Simulation summary

(2H)_O in low-density a-InGaZnO4 (density 5.53 g/cm³) was studied in DD-PBE0 (remark: a learned potential made the glass; not checked against measurements), where its spread (1σ) over sites in the smallest single-hop diffusion barrier of H among the cations, charge state 0 equals 0.46 eV, its SD across sites of the minimum activation barrier for one-step recombination of two metal-bound H into H2 (charge state 0) equals 0.35 eV and its SD across sites of the lowest single-hop E_a (2 M–H → M–H + OH, charge state 0) equals 0.68 eV.
V_O in a-In-Ga-Zn-O (In:Ga:Zn = 3:1:1) was studied in HSE06 (relaxed in HSE06) (remark: a learned potential made the glass; not checked against measurements), where its σ_sites of the minimum single-hop vacancy hopping barrier, q = +2 equals 0.32 eV.
a V_O filled by two H in amorphous In-Ga-Zn-O, In:Ga:Zn = 2:1:3 was studied in HSE06 (relaxed in HSE06) (remark: a learned potential made the glass; not checked against measurements), where its spread (1σ) over sites in the smallest single-hop diffusion barrier of H among the cations, charge state 0 equals 0.60 eV.
Within HISS, an O vacancy with one H inside, in amorphous InZnO (cation ratio In:Zn = 2:1) (remark: a learned potential made the glass; not checked against measurements; in r2SCAN it would probably ionise first at some sites) is found to have a standard deviation across sites of the minimum activation energy for a single hop of H from a metal to a hydroxyl, in the +1 charge state of 0.34 eV and a spread (1σ) over sites in the smallest single-hop diffusion barrier of H among the cations, charge state +1 of 0.48 eV.
an O vacancy holding two H in amorphous In-Zn oxide (In:Zn = 1:5) was studied in HSE06 (relaxed in HSE06) (remark: a learned potential made the glass; not checked against measurements; in r2SCAN it would probably ionise first at some sites), where its spread (1σ) over sites in the smallest single-hop diffusion barrier of H among the cations, charge state 0 equals 0.22 eV.
Within HSE06, V_O defect in amorphous Ga-Zn oxide, Ga/Zn = 2/1 (remark: a learned potential made the glass; not checked against measurements; in r2SCAN it would probably ionise first at most sites; a larger cell would probably lower r2SCAN's barrier at some sites) is found to have a σ_sites of the minimum single-hop vacancy hopping barrier, q = 0 of 0.59 eV.
V_O defect in amorphous In-Ga oxide, In/Ga = 1/5 was studied in r²SCAN (remark: a learned potential made the glass; not checked against measurements), where its σ_sites of the minimum single-hop vacancy hopping barrier, q = +2 equals 0.39 eV.
Within HSE06 (relaxed in HSE06), H interstitial in amorphous In-Ga-Zn-O (In:Ga:Zn = 3:2:1) (remark: a learned potential made the glass; not checked against measurements; in r2SCAN it would probably ionise first at some sites) is found to have a spread (1σ) over sites in the smallest single-hop diffusion barrier of H among the cations, charge state -1 of 0.39 eV.
Within HSE06 (relaxed in HSE06), interstitial H in amorphous In-Ga oxide (In:Ga = 1:2) (remark: a learned potential made the glass; not checked against measurements; in r2SCAN it would probably ionise first at some sites; a larger cell would probably lower r2SCAN's barrier at most sites) is found to have a standard deviation across sites of the minimum activation energy for a single hop of H from a metal to a hydroxyl, in the -1 charge state of 0.48 eV.
H interstitial in amorphous In-Ga-Zn-O (In:Ga:Zn = 1:3:6) was studied in HSE06 (relaxed in HSE06) (remark: a learned potential made the glass; not checked against measurements; only 16 of 32 sites gave a value; a larger cell would probably lower r2SCAN's barrier at some sites), where its standard deviation across sites of the minimum activation energy for a single hop of H from a metal to a hydroxyl, in the -1 charge state equals 0.33 eV.
Within r²SCAN, a V_O filled by two H in amorphous In-Ga-Zn-O, In:Ga:Zn = 2:3:1 (remark: a learned potential made the glass; not checked against measurements; in r2SCAN it would probably ionise first at some sites) is found to have a spread (1σ) over sites in the smallest single-hop diffusion barrier of H among the cations, charge state 0 of 0.46 eV.
an O vacancy that has trapped two H in amorphous In–Zn oxide of composition In:Zn = 1:2 was studied in DD-PBE0 (remark: a learned potential made the glass; not checked against measurements; a larger cell would probably lower r2SCAN's barrier at some sites), where its SD across sites of the minimum activation barrier for one-step recombination of two metal-bound H into H2 (charge state 0) equals 0.26 eV and its SD across sites of the lowest single-hop E_a (2 M–H → M–H + OH, charge state 0) equals 0.35 eV.